DFT results

trigonal BeHgS<sub>2</sub> (P3m1, No. 156) / DFT (PBEsol) / calculated density: 5.918 g/cm³ / mean distance to the closest neighbouring atom: 2.194 Å / length of lattice vector a: 3.714 Å / length of lattice vector c: 6.429 Å / average distance from the Be site to its 4 nearest neighbors: 2.185 Å
Si5NbC3N3 (P3m1) / DFT (PBE) / calculated density: 4.185 g/cm³ / mean distance to the closest neighbouring atom: 1.931 Å / length of lattice vector a: 2.896 Å / length of lattice vector c: 17.01 Å / average distance from the Si site to its 6 nearest neighbors: 2.128 Å
orthorhombic V<sub>3</sub>TiO<sub>8</sub> (Immm, No. 71) / DFT (PBE) / calculated density: 4.474 g/cm³ / mean distance to the closest neighbouring atom: 1.920 Å / length of lattice vector a: 6.495 Å / b-axis lattice constant: 6.531 Å / length of lattice vector c: 11.50 Å
tetragonal InLiCs<sub>2</sub>I<sub>6</sub> (P4/mmm, No. 123) / DFT (PBEsol) / calculated density: 4.656 g/cm³ / mean distance to the closest neighbouring atom: 3.097 Å / length of lattice vector a: 5.893 Å / length of lattice vector c: 11.80 Å / average distance from the In site to its 6 nearest neighbors: 2.900 Å
fcc Li / DFT (PBEsol) (remark: doubtful: the k-mesh, or the interpolation on it, may be too coarse) / calculated density: 0.571 g/cm³ / mean distance to the closest neighbouring atom: 3.056 Å / length of lattice vector a: 4.322 Å / shortest Li nearest-neighbor distance: 3.056 Å [experiment: density 0.5445 g/cm³ (ccp, 78 K), a = 4.379 Å (β, fcc, low-temperature form)]
rhombohedral TaPb<sub>2</sub>CeO<sub>6</sub> (R3, No. 146) / DFT (PBE) (remark: doubtful) / calculated density: 8.413 g/cm³ / average distance from the Ce site to its 6 nearest neighbors: 2.394 Å
trigonal MoTiN<sub>2</sub> (P-3m1, No. 164) / DFT (PBEsol) / calculated density: 7.422 g/cm³ / mean distance to the closest neighbouring atom: 2.128 Å / length of lattice vector a: 2.833 Å / length of lattice vector c: 5.531 Å / average distance from the Ti site to its 6 nearest neighbors: 2.114 Å
orthorhombic SrO<sub>2</sub> (Cmcm, No. 63) / DFT (PBEsol) / calculated density: 3.864 g/cm³ / mean distance to the closest neighbouring atom: 1.825 Å / length of lattice vector a: 5.145 Å / b-axis lattice constant: 8.202 Å / length of lattice vector c: 4.873 Å / shortest Sr nearest-neighbor distance: 2.485 Å [experiment: SrO2 (tetragonal, I4/mmm): density 4.78 g/cm³ (298 K)]
tetragonal ZrNb<sub>2</sub>CN<sub>2</sub> (I4/mmm, No. 139) / DFT (PBEsol) / calculated density: 7.860 g/cm³ / mean distance to the closest neighbouring atom: 2.198 Å / length of lattice vector a: 3.170 Å / length of lattice vector c: 13.33 Å / average distance from the Nb site to its 6 nearest neighbors: 2.229 Å
cubic ZrBaO<sub>3</sub> (Pm-3m, No. 221), (110) plane strained biaxially by +2% / DFT (PBEsol) / calculated density: 6.079 g/cm³ / mean distance to the closest neighbouring atom: 2.274 Å / shortest Zr–X distance (X in the first shell): 2.103 Å / longest Zr bond length in the first coordination shell: 2.137 Å / ε<sub>⊥</sub> (normal to the (110) plane): -1.337 % [experiment: unstrained ZrBaO3 (Pm-3m): density 6.26 g/cm³ (pycnometry)]
trigonal ReTiS<sub>3</sub>Te (P3m1, No. 156) / PBE+D3(BJ) / calculated density: 6.448 g/cm³ / mean distance to the closest neighbouring atom: 2.456 Å / length of lattice vector a: 3.341 Å / length of lattice vector c: 12.19 Å / average distance from the Ti site to its 6 nearest neighbors: 2.577 Å
monoclinic MoNb<sub>2</sub>Ge<sub>2</sub>Si<sub>4</sub> (Cm, No. 8) / DFT (PBE) / calculated density: 6.640 g/cm³ / mean distance to the closest neighbouring atom: 2.674 Å / length of lattice vector a: 12.90 Å / b-axis lattice constant: 3.298 Å / length of lattice vector c: 8.233 Å / lattice angle β of the conventional cell: 129.6 deg
cubic PtCo<sub>3</sub>Fe<sub>4</sub> (Im-3m, No. 229) / DFT (PBEsol) / calculated density: 10.51 g/cm³ / mean distance to the closest neighbouring atom: 2.481 Å / length of lattice vector a: 5.729 Å / average distance from the Pt site to its 8 nearest neighbors: 2.481 Å
triclinic ZrHfSi<sub>2</sub>O<sub>8</sub> (P1, No. 1) / DFT (PBE) / calculated density: 2.672 g/cm³ / mean distance to the closest neighbouring atom: 1.708 Å / length of lattice vector a: 5.857 Å / b-axis lattice constant: 5.858 Å / length of lattice vector c: 9.494 Å / average distance from the Hf site to its 4 nearest neighbors: 1.941 Å
trigonal GeO<sub>2</sub> (P-3m1, No. 164) / PBE+D3(BJ) / calculated density: 5.139 g/cm³ / mean distance to the closest neighbouring atom: 1.935 Å / length of lattice vector a: 2.894 Å / length of lattice vector c: 4.662 Å / shortest Ge nearest-neighbor distance: 1.935 Å [experiment: GeO2 (phase not stated): density 4.25 g/cm³]
monoclinic AlScN<sub>2</sub> (C2/m, No. 12) / DFT (PBE) / calculated density: 3.532 g/cm³ / mean distance to the closest neighbouring atom: 1.980 Å / length of lattice vector a: 10.61 Å / b-axis lattice constant: 3.487 Å / length of lattice vector c: 6.207 Å / lattice angle β of the conventional cell: 125.1 deg